With r2SCAN+U+rVV10, we obtain for WTcCl6 (C2) a max. atomic moment of 1.83 μ_B and a magnetic polarization J of 0.00 T.

Calculations on F4 Ni1 Pd1 (Cmmm) with r2SCAN+U yield a theoretical direct band gap of 2.01 eV.